DFT results

Compound; Space group; Method; Result
Mg3NiAg2In3; P-62m; r²SCAN; resistivity × MFP, worst axis 14.4 ×10⁻¹⁶ Ω m²
Ba2La4Sb3N2; I4/mmm; r2SCAN+rVV10; resistivity × MFP, worst axis 858 ×10⁻¹⁶ Ω m²
Sc2TaAg; P4/mmm; r²SCAN; resistivity × MFP, worst axis 13.7 ×10⁻¹⁶ Ω m²
monoclinic CeGeOSe₂; P2₁/m; r²SCAN; "resistivity × MFP, worst axis 59.8 ×10⁻¹⁶ Ω m²; spin polarization P of the electric current -40 %"